First-principles data

| Compound | Space group | Case | Theory | Formation energy per atom [eV per atom] |
|---|---|---|---|---|
| Ba2TiSnO6 | Pmm2 | - | DFT (PBE) | -2.63 |
| NbP | P63/mmc | started as NiAs type | MACE-MPA-0 (machine-learned potential) | -0.95 |